{"compound": "(010)-oriented HfTi₅N₅ surface", "space_group": "C2/m", "method": "r2SCAN", "WF [eV]": 2.69}
{"compound": "Al2Si4O10(O2)", "space_group": "P-1", "method": "r2SCAN+rVV10", "enthalpy of formation [eV per atom]": -2.90}
{"compound": "Ba3O2(O2)", "space_group": "P63mc", "system": "(11-20) surface", "method": "r2SCAN", "E_vac − E_VBM [eV]": 3.04}
{"compound": "Mg₈ZrHg₇", "space_group": "Pmm2", "method": "r2SCAN", "calculated band gap [eV]": 0.00}
{"compound": "Cr₃H₃SiCO₆", "space_group": "P3̄", "method": "r2SCAN+U+rVV10", "shear modulus μ [GPa]": 30, "elastic modulus (E) [GPa]": 73}
{"compound": "LaWB₄", "space_group": "Cmmm", "method": "r2SCAN+rVV10", "enthalpy of formation [eV per atom]": -0.50}
{"compound": "Rb₂CaMgF₆", "space_group": "P4/mbm", "method": "r2SCAN", "shear modulus μ [GPa]": 32, "elastic modulus (E) [GPa]": 83}
{"compound": "Ta4CN3", "space_group": "C2", "system": "(001) surface", "method": "r2SCAN", "WF [eV]": 3.77}
{"compound": "LiTi₃O₄", "space_group": "Amm2", "method": "r2SCAN", "enthalpy of formation [eV per atom]": -2.76}
{"compound": "RbAlTiO₄", "space_group": "Pna2₁", "method": "r2SCAN+rVV10", "V/N [A^3/atom]": 16.6}
{"compound": "AgIrTe₄", "space_group": "P2/m", "method": "r2SCAN+rVV10", "calculated band gap [eV]": 0.00}
{"compound": "(001)-oriented Pd₁₈P₂₃S₁₃ surface", "space_group": "P1", "system": "slab: large", "method": "RPBE", "DFT (RPBE) adsorption energy for H* [eV]": -0.63, "DFT (RPBE) adsorption energy for S* [eV]": 0.76, "difference in energy of adsorption (H minus S) at the GGA-RPBE level [eV]": -1.39}
{"compound": "(110)-oriented Li₂PdSn surface", "space_group": "F4̄3m", "method": "r2SCAN", "remark": "on (110), next to Li and Pd", "adsorption energy ΔE_ads of H₂ dissociated into neighboring fragments, calculated with r2SCAN [eV]": -0.10}
{"compound": "SrThSc2PtGeN", "space_group": "P4/nmm", "method": "r2SCAN", "V/N [A^3/atom]": 21.6}
{"compound": "(101̄0)-oriented BeSi₂B₂ surface", "space_group": "P6₃mc", "method": "r2SCAN", "surface formation energy [J/m^2]": 1.87}
{"compound": "CsBaSiTe₃", "space_group": "C2/m", "method": "r2SCAN", "bulk modulus B_0 [GPa]": 16}
{"compound": "Li2Ag4Be3Ge3S12", "space_group": "Pc", "method": "HSE06", "enthalpy of formation [eV per atom]": -0.71}
{"compound": "(32̄1̄2)-oriented RbBa₆SrBi₃Te₃ surface", "space_group": "R3", "method": "r2SCAN+rVV10", "remark": "may be polar", "surface formation energy [J/m^2]": 0.58}
{"compound": "GdNi₇O₁₂", "space_group": "Im3̄", "method": "r2SCAN", "V/N [A^3/atom]": 9.2}
{"compound": "Pt₂GaO₆", "space_group": "P4₂/mnm", "method": "r2SCAN", "maximum local moment m_max [Bohr magnetons]": 0.13, "J_s [T]": 0.10, "modulus of the electron spin polarization P(E_F) [%]": 13, "ferromagnetic stabilization energy relative to the lowest competing magnetic order [meV per magnetic atom]": 5}
{"compound": "(110)-oriented chalcopyrite copper gallium sulfide surface", "system": "slab: large", "method": "the study of adsorption in HSE06 (starting from r2SCAN's structures)", "HSE06-calculated hydrogen adsorption energy ΔE_H [eV]": 0.76}
{"compound": "CaAlBO₄", "space_group": "Pnma", "method": "r2SCAN+U ΔSCF, scaled to measurement", "estimated energy of the first Ce³⁺ 4f–5d absorption band [eV]": 3.45}
{"compound": "CuAuAl₂O₄", "space_group": "P6̄m2", "method": "the study of doping limits (r2SCAN, against HSE06's band edges)", "p-type doping limit above the VBM [eV]": -1.34, "E_CBM − E_pin for n-type doping [eV]": 1.57}
{"compound": "CaCu₂O₄", "space_group": "Ccce", "method": "PBEsol", "bulk modulus B_0 [GPa]": 71}